Calculated properties

formula & case & theory & remark & energy of the transition state less that on the clean surface, both relative to the gas [eV] \\
\hline
the reaction SiH3N(CH3)2* → N(CH3)2* + SiH3* on Si-terminated C54-TiSi2(111) precovered with 4.4 CH3CH(CH3)O per nm² & 1.36 nm² cell & r²SCAN+rVV10//rev-vdW-DF2 & the same calculation in rev-vdW-DF2 missed its lab check on clean surfaces' barriers; the layer has a lower arrangement that the search missed; the surface itself rearranges; counts from the reactant's rearranged layer; the top may be too high, as its layer is in a higher form than the reactant's; the search may have missed a lower arrangement of the layer; it binds differently on the clean surface; the clean surface's value is doubtful & 3.34 \\